{"compound": "bare TiN(100) versus hydroxylated monoclinic ZrO2(-111), with 4.5 bridging OH per nm²", "system": "initial uptake of tetrakis(dimethylamido)zirconium after the inhibitor bis(dimethylamino)dimethylsilane (100 Pa; a full layer wherever it stays), precursor at 10 Pa", "method": "transition-state theory on r²SCAN+rVV10 (no better than guessing on published processes)", "remark": "this method missed its lab check on sticking probabilities; first steps on ideal surfaces, not a film's selectivity; this approach missed its lab check on selectivity; uptake on TiN(100) is rough; uptake on ZrO2 may be too low", "log10 of the uptake rate on TiN(100) over that on ZrO2 at 150 °C": 16.8, "log10 of the uptake rate on TiN(100) over that on ZrO2 at 250 °C": 12.8}